Calculated properties

## Fe₃Ni₂ [I4/mmm, No. 139]
GGA-PBEsol results
computed electronic band gap: 0.00 eV

## AlVNb₂O₈ [Cm, No. 8], ferromagnetic
TM results
largest atomic spin magnetic moment: 1.711 Bohr magnetons